First-principles data

Within DFT (PBEsol), fcc Rh symmetric tilt Σ5 (210)/[001] GB with Mo solute (1 solute atom per 0.81 nm²) (remark: the same calculation in r2SCAN missed its lab check) is found to have a segregation energy from a substitutional site in bulk Rh (negative if bound) (most stable site) of -0.05 eV.